Calculated properties

beta-Ga2O3 (C2/m), Hf on Ga's site next to Mg on Ga's site, charge +1, spin 1/2, on the Ga site with 6 O at a mean 2.00 Å and the Ga site with 6 O at a mean 2.00 Å, about C1 symmetry, nucleus: Ga with 6 O at 1.93 to 2.09 Å, 2.09 Å from the atom with the most spin / HSE06 / quadrupole coupling eQVzz/h of ⁶⁹Ga 18.7 MHz / field-gradient asymmetry η 0.13 / net spin on the atom (in its Voronoi cell) -0.006 electrons / net s spin on the atom (in its PAW sphere) -0.003 electrons / net p spin on the atom (in its PAW sphere) -0.005 electrons
α-gallium nitride, Fe–Li defect pair (Fe_Ga–Liᵢ), charge 0, spin 2, about Cs symmetry, nucleus: Ga with 4 N at 1.91 to 1.96 Å, 3.06 Å from the atom with the most spin, mean of 2 alike / r²SCAN on HSE06 geometries / quadrupole coupling eQVzz/h of ⁶⁹Ga -7.32 MHz / net spin on the atom (in its Voronoi cell) 0.010 electrons